{"compound": "HfZrSn", "space_group": "Pnma", "system": "(100) surface, 11.7 Å film", "method": "HISS+SOC", "work function [eV]": 3.67}
{"compound": "Mn2FeAs(1 1 0) slab", "space_group": "F-43m", "system": "6.0 Å slab", "method": "hybrid DFT (HSE06)", "remark": "doubtful", "work function [eV]": 4.20}
{"compound": "In2Sn", "space_group": "C2/m", "system": "(001) surface, 13.0 Å film", "method": "DFT-LDA", "work function [eV]": 4.37}
{"compound": "Ba2CaRuO6", "space_group": "I4/m", "system": "F at the O position (F_O) (site 2 of 2), substituted fraction x = 1/18", "method": "DFT (PBEsol)", "remark": "not the ground state", "lattice constant a [Å]": 5.862, "lattice constant c [Å]": 8.324, "mean distance from the doped site to its nearest neighbour [Å]": 2.142, "change in volume per atom [%]": 0.730}
{"compound": "Pb2Sn2SSe3", "space_group": "R-3m", "system": "neutral Sn vacancy, 32-atom cell", "method": "hybrid DFT (HSE06)", "theoretical gap between filled and empty levels [eV]": 0.135}
{"compound": "InAlGaBP4", "space_group": "Pm", "method": "DFT (PBEsol)", "transverse speed of sound in a polycrystal [km/s]": 3.611, "elastic Debye temperature [K]": 446.8}
{"compound": "Ti3CAsN", "space_group": "P-3m1", "system": "neutral Ti vacancy (next to 3 C), 48-atom cell", "method": "DFT (r2SCAN)", "density of states within about 0.4 eV of the Fermi level [states/eV per atom]": 0.367}
{"compound": "InB4Sb5", "space_group": "Cm", "system": "neutral vacancy on the B sublattice (V_B) (site 1 of 2), vs. pure elements, 30 atoms/cell", "method": "PET-OMat-S (machine-learned potential)", "remark": "doubtful", "formation energy [eV]": -0.50}
{"compound": "Ni5Zn2As", "space_group": "I4/mmm", "system": "(100) surface, 9.0 Å film", "method": "HSE12s", "theoretical band gap [eV]": 0.00}
{"compound": "AgBO2(1 1 0) slab", "space_group": "I-42d", "system": "14.8 Å slab", "method": "DFT-LDA", "ionization potential [eV]": 6.06}
{"compound": "Ca4AgAu2Bi", "space_group": "R-3m", "method": "hybrid DFT (HSE06)", "density of states within about 0.4 eV of the Fermi level [states/eV per atom]": 0.362, "shear modulus (Hill average) [GPa]": 16.64, "Young's modulus (Hill average) [GPa]": 43.44, "elastic constant C11 [GPa]": 68.21, "elastic constant C12 [GPa]": 37.82, "elastic constant C13 [GPa]": 23.80}
{"compound": "HfAuAl(10-10) slab", "space_group": "P-62m", "system": "11.7 Å slab", "method": "DFT (PBEsol)", "work function [eV]": 4.01}